Formula & Space group & Method & Energy of formation [eV/atom] \\
\hline
tetragonal TaNb2Ru & #123 & DFT (r2SCAN) & -0.22 \\